At the TM level, Ti$_4$Fe$_3$Pd (P4/mmm) shows a density of states within about 0.4 eV of the Fermi level of 0.799 states/eV per atom, a spin polarisation near the Fermi level of 25.33 % and a largest spin moment on one atom of 1.073 μB. According to HSE06, Ga substituting for Zn in MgZnSn (Cmc2$_1$) (1/8 substitution) has a density of states within about 0.4 eV of the Fermi level of 0.247 states/eV per atom. At the r2SCAN level, Y$_2$Pd$_2$Ga (P4/mbm) shows a density of states within about 0.4 eV of the Fermi level of 0.558 states/eV per atom. At the rev-vdW-DF2 level, Hf3Zr2Se7Te3 (P3m1) shows a density of states within about 0.4 eV of the Fermi level of 0.222 states/eV per atom.